DFT results

## TaH in P4/nmm
r2SCAN results
net moment: 0.00 μB/atom

## Ta4VWRu2 in No. 139
r²SCAN+rVV10 results
net moment: 0.04 μB/atom

## BaPbBr3Cl in Pmc21
r2SCAN results
net moment: 0.00 μB/atom

## PtGa2Se4 in I4/m
r²SCAN+rVV10 results
net moment: 0.00 μB/atom

## HfAuAl in No. 62
r2SCAN results
remark: the magnetic order is undecided
net moment: 0.00 μB/atom

## Ge2SeS in Pmc21
r2SCAN results
net moment: 0.00 μB/atom

## LiZnP in P4/nmm
r2SCAN results
net moment: 0.00 μB/atom

## NbO2Cl in No. 11
HSE06+D3 results
net moment: 0.00 μB/atom

## CaTiO2 in No. 187
r2SCAN results
net moment: 0.00 μB/atom

## Li5Ba3Zn4 in P3m1
r2SCAN results
net moment: 0.01 μB/atom

## BiSbCl2 in No. 12
r²SCAN+D4 results
net moment: 0.00 μB/atom

## Tl4BS3Br in No. 160
r2SCAN results
net moment: 0.00 μB/atom